HSE06 run on YIrPO (space group P4/nmm) finished: calculated electronic band gap = 0.00 eV
r2SCAN+rVV10 run on NbK3Se4 (space group Pnma, #62) finished: calculated electronic band gap = 2.13 eV
r2SCAN run on In2Zr (space group Cmmm, #65) finished: calculated electronic band gap = 0.00 eV
HSE06 run on HfTi3N2 (space group P-3m1) finished: calculated electronic band gap = 0.00 eV
r2SCAN run on Ga5AuCa2 (space group Cmcm, #63) finished: calculated electronic band gap = 0.00 eV
r2SCAN+rVV10 run on C8H8CdN4S2 (space group C2/c, #15) finished: calculated electronic band gap = 3.62 eV
HSE06 run on BeLuLa3S7 (space group P6_3, #173) finished: calculated electronic band gap = 2.34 eV
r2SCAN+rVV10 run on ZnBa2TeSe5 (space group Cmc2_1, #36) finished: calculated electronic band gap = 0.45 eV